* 3C-SiC [F-43m], Pt on Si's site, 3C polytype, charge +1, spin 1/2, about C1 symmetry, nucleus: C with 3 Si at 1.86 to 1.89 Å and 1 Pt at 2.03 Å, 2.03 Å from the atom with the most spin: PBEsol on HSE06 geometries isotropic HFCC for ¹³C 12.3 MHz, dipolar part of the ¹³C hyperfine interaction, (A∥ − A$_{iso}$)/2 15.6 MHz, local spin population from Voronoi analysis 0.161 electrons
* cubic diamond (carbon), Mo at a substitutional site, charge +1, spin 1/2, about C2v symmetry, nucleus: C with 3 C at 1.50 to 1.52 Å and 1 Mo at 1.85 Å, 1.85 Å from the atom with the most spin, mean of 2 alike: r2SCAN on HSE06 geometries (remark: in a test radical the isotropic part was over 25% off the all-electron value) isotropic HFCC for ¹³C -12.1 MHz, dipolar part of the ¹³C hyperfine interaction, (A∥ − A$_{iso}$)/2 -0.95 MHz